Simulation summary

Compound	Symmetry	Case	Method	Remark	Result
La₂GaN₃	C2/c, no. 15	-	r²SCAN	-	highest phonon frequency 801 cm-1; highest longitudinal phonon frequency at gamma 801 cm-1; mean phonon frequency 284 cm-1; Debye temperature of the mean phonon frequency 544 K; widest phonon gap 125 cm-1; zero point energy 52.8 meV/atom
BaSrAuP	F4̄3m, no. 216	-	r²SCAN+rVV10 and r²SCAN	-	strongest infrared line 154 cm-1; strongest infrared line's intensity 2545 km/mol; total infrared intensity 2598 km/mol; highest polar longitudinal frequency 221 cm-1
Mg2Al2Te2Se3	P-3m1	-	r²SCAN+rVV10	-	mean on site force constant (Mg) 63 N/m; mean on site force constant (Al) 161 N/m; mean on site force constant (Te) 119 N/m; mean on site force constant (Se) 103 N/m
Bi₂CrO₆	Aea2, no. 41	-	r²SCAN	-	elastic constant (C44) 38.7 GPa; elastic constant (C55) 24.1 GPa; elastic constant (C66) 42.9 GPa
ordered SrHf₀.₇₅Ti₀.₂₅O₃	P1̄, no. 2	holes	r²SCAN + spin-orbit coupling	-	Seebeck coefficient at 600 K (doping 1e+18 per cm³) 829 μV/K; Seebeck coefficient at 600 K (doping 1e+19 per cm³) 630 μV/K; Seebeck coefficient at 600 K (doping 1e+20 per cm³) 433 μV/K; Seebeck coefficient at 600 K (doping 1e+21 per cm³) 239 μV/K
Ba₂TiS₄	P2₁/m, no. 11	electrons	r²SCAN + spin-orbit coupling	-	highest power factor over relaxation time (300 K) 7.9 ×10¹⁰ W/(m K² s); highest power factor over relaxation time (600 K) 12 ×10¹⁰ W/(m K² s); highest power factor over relaxation time (900 K) 14 ×10¹⁰ W/(m K² s)
indium(I) iodide (InI)	Cmcm, no. 63	electrons	r²SCAN + spin-orbit coupling	-	Seebeck coefficient at 900 K (doping 1e+18 per cm³) -551 μV/K; Seebeck coefficient at 900 K (doping 1e+19 per cm³) -356 μV/K; Seebeck coefficient at 900 K (doping 1e+20 per cm³) -189 μV/K; Seebeck coefficient at 900 K (doping 1e+21 per cm³) -108 μV/K
MgPtO₃	R3c, no. 161	-	r²SCAN	-	mean phonon frequency (Mg) 347 cm-1; mean phonon frequency (Pt) 194 cm-1; mean phonon frequency (O) 497 cm-1
SrMgIn₃	I4̄m2, no. 119	-	r²SCAN	-	vibrational free energy (50 K) 20 meV/atom; vibrational free energy (100 K) 13 meV/atom; vibrational free energy (200 K) -15 meV/atom; vibrational free energy (298 K) -55 meV/atom; vibrational free energy (600 K) -222 meV/atom; vibrational free energy (1000 K) -502 meV/atom
YPt2B2C	I4/mmm	-	PBEsol + spin-orbit coupling	-	plasma energy 4.8 eV; root mean square Fermi speed 0.49 ×10⁶ m/s; states of both spins at Fermi level 0.46 per eV per atom; electron phonon coupling lambda 1.28; transport electron phonon coupling 1.21; phonon energy below which half of the transport coupling lies 13 meV
Sr₅NbN₅	Pbcm, no. 57	-	r²SCAN	-	rms displacement at 298 K (N, a) 0.096 Å; rms displacement at 298 K (N, b) 0.102 Å; rms displacement at 298 K (N, c) 0.099 Å
YHf₃N₄	P6₃/mmc, no. 194	-	r²SCAN	without LO-TO splitting	highest zone-center phonon 529 cm⁻¹
Ca₃La₄O₉	R3, no. 146	holes	r²SCAN + spin-orbit coupling	-	Seebeck coefficient at 600 K (doping 1e+18 per cm³) 768 μV/K; Seebeck coefficient at 600 K (doping 1e+19 per cm³) 569 μV/K; Seebeck coefficient at 600 K (doping 1e+20 per cm³) 371 μV/K; Seebeck coefficient at 600 K (doping 1e+21 per cm³) 175 μV/K
ordered In₀.₅Al₀.₅CrO₃	R3, no. 146	temperature: 300 K	r²SCAN+U	-	median free path (heat carriers) 130 nm; median speed (heat carriers) 4.1 km/s; median lifetime (heat carriers) 24 ps
KNaGdTaO₅	P4/nmm, no. 129	-	r²SCAN	-	rms displacement along one axis at 298 K (K) 0.161 Å; rms displacement along one axis at 298 K (Na) 0.092 Å; rms displacement along one axis at 298 K (Gd) 0.077 Å; rms displacement along one axis at 298 K (Ta) 0.069 Å; rms displacement along one axis at 298 K (O) 0.102 Å
NaCaVO4	Cmcm	-	r²SCAN	without LO-TO splitting	highest zone-center phonon 911 cm⁻¹
beta-zirconium oxide phosphate	-	electrons	HSE06 + spin-orbit coupling	-	Seebeck coefficient at 300 K (doping 1e+18 per cm³) -698 μV/K; Seebeck coefficient at 300 K (doping 1e+19 per cm³) -499 μV/K; Seebeck coefficient at 300 K (doping 1e+20 per cm³) -301 μV/K; Seebeck coefficient at 300 K (doping 1e+21 per cm³) -108 μV/K
AgInGeTe4	I-4	-	HSE06 + spin-orbit coupling	-	undoped Seebeck coefficient with scattering by density of states (600 K) 258 μV/K; undoped Seebeck coefficient with scattering by density of states (900 K) 225 μV/K
EuZn2As2	P-3m1	-	r²SCAN	-	rms displacement along one axis at 298 K (Eu) 0.092 Å; rms displacement along one axis at 298 K (Zn) 0.105 Å; rms displacement along one axis at 298 K (As) 0.086 Å
Tb₅Ge₃C	P6₃/mcm, no. 193	-	r²SCAN	has imaginary modes; without LO-TO splitting	highest zone-center phonon 563 cm⁻¹
Sr₃SnSe₄	Pmm2, no. 25	-	r²SCAN	-	refractive indices for light polarised (along a) 2.937; refractive indices for light polarised (along b) 2.474; refractive indices for light polarised (along c) 2.790
GaV3O9	C2/c	holes	r²SCAN + spin-orbit coupling	The holes are so heavy that they may hop rather than move in bands, which the calculation assumes	Seebeck coefficient at 300 K (doping 1e+18 per cm³) 741 μV/K; Seebeck coefficient at 300 K (doping 1e+19 per cm³) 543 μV/K; Seebeck coefficient at 300 K (doping 1e+20 per cm³) 345 μV/K; Seebeck coefficient at 300 K (doping 1e+21 per cm³) 148 μV/K
strontium nickel niobate (Sr₃NiNb₂O₉)	P3̄m1, no. 164	-	r²SCAN+U and HSE06	-	strongest infrared line 247 cm-1; strongest infrared line's intensity 4049 km/mol; total infrared intensity 18418 km/mol; highest polar longitudinal frequency 851 cm-1
TiWO4	Cmmm	-	HSE	-	electronic permittivity 9.52; refractive index 3.09; birefringence 0.853; reflectance below the gap 0.261; electronic polarisability 11.7 Å³ per formula unit